Simulation summary

Compound	Symmetry	System	measured	Theory	Result
hexagonal NiMg₂	-	uniaxially strained by -2% along [0001]	unstrained NiMg2 (NiMg2 type, P6222): density 3.46 g/cm³; unstrained NiMg2 (hexagonal, P6222): a = 5.212, c = 13.247 Å	DFT (LDA)	a-axis lattice constant 5.101 Å; lattice parameter c 12.65 Å; ρ 3.751 g/cm³; nearest-neighbor distance averaged over all atoms 2.580 Å; shortest Ni–neighbor distance in the first coordination shell 2.551 Å; maximum first-shell bond length around nickel 2.628 Å
V₂TiWO₈	P2/m	2 GPa	-	DFT-PBEsol	magnetization M 0.28 μ_B/atom
RhCoAl2	P4/mmm	-1.5% uniaxial strain along [100]	-	DFT-PBE	cell volume per atom 12.6 Å³ per atom
Co₃Ru	C2/m	lattice parameters set to FeCo₃ values	-	DFT (LDA)	electronic density of states near the Fermi level (within about 0.2 eV) 1.533 states/eV per atom; average Fermi velocity 2.709 10⁵ m/s; spin polarisation of the electronic states near the Fermi level -5.77 %; largest single-site spin moment (m_max) 0.756 Bohr magnetons